According to RPBE//rev-vdW-DF2, adsorbed SiH3SiH2SiH2 on NiSi(111) (mixed Ni/Si termination, Cl precoverage 6.9 nm⁻²) (1.16 nm² of surface per periodic cell) (remark: the same calculation in rev-vdW-DF2 missed its lab check on clean surfaces) has a formation energy (reference species: SiH4(g), H2(g)) of 0.65 eV and an E_ads − E_ads(clean surface), positive if weaker of 0.77 eV. According to HSE06-D3//r2SCAN+rVV10, WCl5 adsorbed on fluorinated bixbyite In2O3(111), with 3.4 bridging F per nm² (coverage 0.56 per nm², intact) (remark: not checked against measurements; partly dissociated, with a bond stretched by over 18%; the gap nearly closes, so it's sensitive to the cell and method; a bond of the surface opens) has an adsorption energy, negative when adsorption is favourable of -3.42 eV. At the DD-RSH-CAM level, interstitial B in InAlP2 (space group P-4m2) (remark: a lower state may be missing; a further charge may be stable; this method missed its lab check) shows a most positive stable charge state of 3 e. According to PBEsol, perovskite-phase PbTiO3 ((111) film at -2% biaxial strain, space group P1, pseudocubic axes a ≤ b ≤ c, single domain at 0 K and fixed strain) (remark: the same calculation in r2SCAN+rVV10 missed its lab check; functionals give different space groups; the field probably drives it into or near another form; the cell is polar, so this may be a frozen ferroelectric's response; r2SCAN+rVV10 missed a lab check of how strain shifts anatase's soft mode) has an out-of-plane induced polarization at 1 MV/cm (softer sense) of 12.59 μC cm⁻² and an out-of-plane W_st at 1 MV/cm (softer field polarity) of 7.11 J/cm³. At the ωB97X-D3(BJ) level, the transition state of the gas-phase protolysis GaH2F + H2 → GaH3 + HF (singlet path) shows a H···F separation in the nascent bond of 1.17 Å and a MBO of the forming H–F bond of 0.41. At the LAK on r2SCAN geometries level, an O atom (bonded to 1 In, 1 Ga and 2 Zn; 2.98 Å from the defect) at an O vacancy (charge +2; the missing O was bonded to 3 In and 1 Zn; nearest metals In at 2.2 Å, Zn at 2.4 Å, In at 2.4 Å, In at 2.5 Å and Zn at 2.8 Å) in amorphous In-Ga-Zn oxide (In:Ga:Zn = 2:1:3) (remark: such values missed their lab check; a learned potential made the glass) shows a C_Q (e²qQ/h) of ¹⁷O of -2.27 MHz. According to rev-vdW-DF2//r2SCAN+rVV10, the removal of one surface atom as InCl(g) on InP(110) slab with 8.2 HCl per nm² adsorbed on its originally bare surface (simulation cell with a 1.47 nm² cross-section parallel to the surface) (remark: not checked against measurements; a rebuilt layer, which a real surface needn't reach; an upper bound) has an energy required for removal at the least strongly held site found, any ligands being taken from the surface of 2.50 eV. According to a mean-field microkinetic model on optB88-vdW//rev-vdW-DF2 (worse than guessing on published processes), thermal ALD of Co on Co(0001) from Co(EtCp)2 and (CH3)3CNH2 (doses: 10 Pa for 2 s then 100 Pa for 10 s, with 5 s purges) (remark: this model missed its lab check; the model has no sink for the precursor's carbon, so any that stays limits growth; saturation is unsure, as dense layers rebuild the surface; no growth of Co, with solid C favoured; that may be false, as this functional puts deposition too far uphill) has a net number of Co atoms deposited per unit area per cycle at 100 °C of 0.00 atoms/nm², a net number of Co atoms deposited per unit area per cycle at 200 °C of 0.00 atoms/nm², a net number of Co atoms deposited per unit area per cycle at 300 °C of 0.00 atoms/nm² and a net number of Co atoms deposited per unit area per cycle at 400 °C of 0.00 atoms/nm². At the r2SCAN+rVV10//rev-vdW-DF2 level, the reaction SiH3CH3* → CH3* + SiH3* on Si-terminated NbSi2(10-12) precovered with 7.8 CH3 per nm² (1.53 nm² of surface per periodic cell) (remark: the same calculation in rev-vdW-DF2 missed its lab check on clean surfaces' barriers; the barrier may be far too high, as the path may not begin at the reactant's lowest pose; the surface itself rearranges; the layer rearranges into a higher form than its reference, and a lower one may exist; may include a further rebuilding of the surface; the clean surface was searched harder than the layer; only an estimate, as no saddle converged; it binds differently on the clean surface) shows a ΔE_a,app (covered − clean), with gas-phase reference states of 0.82 eV. At the HSE06-D3(BJ)//r2SCAN+rVV10 level, the etch step (*Ge)Ge(OH)3 + H2O(g) → *GeH + Ge(OH)4(g) (H2O breaking the last Ge-Ge back bond; once the site has reacted with 2 H2O) on Ge(111) surface with each topmost Ge atom bonded to one H atom (computational cell spanning 1.25 nm² in the surface plane) (remark: its k-points omit Γ, so the gap may be too wide) shows a calculated pre-reaction bandgap of the thin slab with surface states of 1.86 eV, an E_HOMO − E_vac of the slab before reaction of -4.92 eV, a slab conduction band minimum (CBM) including surface states, relative to vacuum, before reaction of -3.06 eV and a calculated transition-state bandgap of the thin slab with surface states of 1.61 eV. According to r2SCAN, Zr on In's site in wurtzite InN (space group P63mc) (charge +1) has an on-site force constant of Zr along the softest direction of 21.6 eV/Å², a Zr self-force constant in the principal direction of intermediate stiffness of 23.7 eV/Å² and an on-site force constant of Zr along the stiffest direction of 23.7 eV/Å². According to RPBE//rev-vdW-DF2, Si2H6* → 2 SiH3* on Br-precovered, Si-terminated TaSi2(10-12) (7.9 Br nm⁻²) (1.53 nm² of surface per periodic cell) (remark: not checked against measurements; the surface itself rearranges; it may split as it lands; an adsorbed state may be short-lived; the layer has a lower arrangement that the search missed; may include a further rebuilding of the surface) has a Δ_rE for separately adsorbed species of 2.39 eV. At the HSE06 level, a substitutional manganese impurity at the aluminum site in wurtzite aluminium nitride (space group P6_3mc) (charge +2, spin 1, about C3v symmetry, nucleus: Al with 4 N at 1.86 to 2.00 Å, 3.1 Å from the atom with the most spin, mean of 3 alike) shows a ²⁷Al nuclear quadrupole coupling constant (NQCC) of 11.2 MHz, a η_Q of 0.07, a N↑ − N↓ in the atom's Voronoi cell of 0.006 electrons, a N_s↑ − N_s↓ in the atom's PAW sphere of 0.002 electrons and a spin-up minus spin-down p occupation in the atom's PAW sphere of 0.003 electrons. At the r2SCAN level, a substitutional nitrogen impurity at the oxygen site in θ-aluminum(III) oxide (space group C2/m) (charge +2, at a 3-fold site of O, C1 symmetry, local vibrational mode: the only one, mainly a stretch of O-N) (remark: its lab check passed, but had no case like this) shows a Δω_harm (¹⁴N → ¹⁵N at the defect N) of -18.8 1/cm and a ¹⁶O → ¹⁸O isotope shift of the harmonic frequency for an O atom 1.40 Å from the defect N atom of -23.8 1/cm. According to r2SCAN, the bound Br–vacancy pair, with the vacancy on the Al site, in gold dialuminide (space group Fm-3m) (Br coordinated by 4 Au and 6 Al) (remark: not checked against measurements; the lowest interstitial has a host atom off its site, which may take a high barrier to reach; in the undisturbed crystal it would dissolve less, bind to vacancies much more strongly and perhaps move faster) has an E_b of interstitial Br to the vacancy (no ZPE, E_b > 0 for attraction) of 2.54 eV and an interstitial Br–vacancy binding energy including zero-point energy (positive = attractive) of 2.54 eV. According to r2SCAN, Mo substituting for Si at the Σ5 (310)[001] symmetric tilt grain boundary in fluorite CoSi2 (one solute atom per 0.89 nm²) (remark: not checked against measurements; the fracture surfaces are metastable; the host has moments that may be an artifact) has a free-surface minus interface segregation energy per solute atom (Rice-Wang, negative = embrittling), with the solute at its as-cleaved surface site of 0.63 eV, a change in ideal work of separation per area, solute remaining where cleavage leaves it of 0.11 J/m^2 and a surface segregation energy from a substitutional site in bulk CoSi2, solute left at its as-cleaved site (negative if bound) of -0.27 eV. At the DD-r2SCAN level, a substitutional selenium impurity at the arsenic site complexed with an arsenic-on-gallium antisite in ZB gallium monoarsenide (charge-state-specific ground-state geometry) shows a lowest diagonal component of the elastic dipole tensor in its principal axes, for charge state +1 and a Fermi level at the valence band edge (positive if it swells the crystal) of 0.9 eV, an intermediate principal value of the elastic dipole tensor (positive = expansive) for charge state +1, Fermi level at the VBM of 0.9 eV and a maximum principal elastic dipole, charge +1, E_F − E_VBM = 0 (positive for expansion) of 15.0 eV. At the r2SCAN level, a silicon-on-carbon antisite complexed with a carbon-on-silicon antisite in 4H-carborundum (4H polytype, charge +1, Cs symmetry, atom: the defect's Si, with 1 C and 3 Si as neighbours) shows a highest local vibrational mode (LVM) frequency with only this atom allowed to move of 530 1/cm, an Einstein-oscillator wavenumber ν̃_E for one atom vibrating along its second-stiffest axis in an otherwise rigid lattice of 466 1/cm and an Einstein wavenumber along the softest principal axis (all other atoms fixed) of 371 1/cm. At the RPBE level, B diffusion along the symmetric tilt grain boundary of hcp Ru with boundary plane (20-21) and tilt axis [1-210] (remark: the same calculation in r2SCAN missed its lab check) shows a diffusion activation energy along [1-210], including any defect formation of 0.91 eV, a diffusion activation energy along [10-1-4], including any defect formation of 3.11 eV, an activation energy difference relative to bulk diffusion, along the easiest direction of -0.75 eV and an activation energy in the easiest direction minus the bulk value, plus the segregation energy of -2.19 eV. According to transition-state theory on rev-vdW-DF2//r2SCAN+rVV10, the ligand transfer F* + Hacac → acac* + HF, which hands acac to a top Al atom (originally bonded to 5 F) on amorphous AlF3 (simulation cell with a 1.39 nm² cross-section parallel to the surface) (remark: r2SCAN+rVV10 missed its lab check on barriers; a higher saddle may lie on the way; a lower path may exist; one site of one small amorphous model; the barrier may be largely the molecule's release from another site; the products lie above the transition state) has a log10 of the first-order rate constant in s⁻¹ for reaction of the adsorbed reactant at 150 °C of -4.1, a log10 of the first-order rate constant in s⁻¹ for reaction of the adsorbed reactant at 250 °C of -0.7 and a log10 of the first-order rate constant in s⁻¹ for reaction of the adsorbed reactant at 350 °C of 1.6. At the r2SCAN+rVV10 level, a surface F atom (bonded to 2 Hf; 1.6 Å below the adsorbate-free surface's top heavy atom) beside intact adsorbed WF6 on amorphous HfO2 with 6.7 F per nm² (coverage 0.84 per nm²) (remark: one small patch, and a learned potential made the glass; the surface is metastable, as it has a lower form; a bond of the surface opens) shows a smallest bonded F–Hf distance of 2.10 Å and a d_max(F–Hf) of 2.14 Å. At the HSE06 on r2SCAN geometries level, S-site Sb at the (111) ISF in zinc monosulfide (space group F-43m) (defect charge of -1) (remark: not checked against measurements) shows a dopant segregation energy at the site closest to the fault plane, taken from the side of the polar fault with the lower dopant energy, negative values meaning segregation is favored of 0.018 eV and a minimum segregation energy over sites near the planar fault, for the side of the polar fault on which the defect has the lower energy, negative if bound to the fault of 0.002 eV. At the LAK on r2SCAN geometries level, the nearest metal to an H on metal at interstitial H (charge -1) in amorphous In-Ga-Zn-O (In:Ga:Zn = 3:2:1) (remark: such values missed their lab check; a learned potential made the glass; some sites include a lasting rearrangement of the glass; most sites probably have a lower form) shows a mean absolute ⁶⁷Zn quadrupolar coupling constant C_Q over 7 sites where that atom is Zn of 15.7 MHz, a minimum absolute nuclear quadrupole coupling constant C_Q of zinc-67 among 7 sites where that atom is zinc of 6.2 MHz, a maximum magnitude of the ⁶⁷Zn quadrupolar coupling constant C_Q over 7 sites where that atom is Zn of 25.8 MHz, a 1σ spread in the magnitude of C_Q(⁶⁷Zn) across 7 Zn sites of 7.8 MHz, an absolute ⁷¹Ga C_Q (mean of 9 sites where that metal is Ga) of 21.2 MHz and an absolute ⁷¹Ga C_Q (lowest of 9 sites where that metal is Ga) of 11.9 MHz. According to rev-vdW-DF2 on r2SCAN+rVV10 geometries, the reaction Al-O + HF → Al-F + H-O of one molecule with one Al-O bond in a-LaAlO3 (average of 2 typical bonds) (remark: the same calculation in r2SCAN+rVV10 missed its lab check on reaction energies; a learned potential made the glass; the search is unsure in glasses with a metal; many such bonds gave no path; at some sites the attacked bond doesn't fully break; at some sites it includes a lasting rearrangement of the glass) has a ΔE_r with respect to the isolated gas molecule and the empty glass host (exothermic if < 0) of -0.35 eV.